## tetragonal URh2In in I4/mmm
r2SCAN results
net magnetic moment μ: 0.6 μ_B/atom

## orthorhombic Lu2GeO5 in Cmc21
HSE06 results
net magnetic moment μ: 0.0 μ_B/atom

## triclinic BaGa2SiTe6 in P1
HSEsol results
net magnetic moment μ: 0.0 μ_B/atom

## orthorhombic K2NaOsO6 in Imm2
r2SCAN results
net magnetic moment μ: 0.0 μ_B/atom

## tetragonal Mn3IrH in P-4m2
r2SCAN results
net magnetic moment μ: 0.0 μ_B/atom

## triclinic Cr2O3F in P1
r2SCAN+U results
net magnetic moment μ: 0.8 μ_B/atom

## trigonal CuScTe2 in P3m1
r2SCAN+rVV10 results
net magnetic moment μ: 0.0 μ_B/atom

## tetragonal potassium monoferrite in I-42d
r2SCAN+rVV10 results
net magnetic moment μ: 0.0 μ_B/atom